{"compound": "cubic zinc telluride", "system": "interstitial tantalum", "method": "G0W0 from r²SCAN + r²SCAN+rVV10 relaxation energies", "remark": "a lower state may be missing; spin-orbit coupling matters here, and is left out; less sure for a partly filled d or f shell; a charge may not be stable; not converged with the cell's size; not checked against measurements", "transition level above valence band (0/-1) [eV]": 2.48}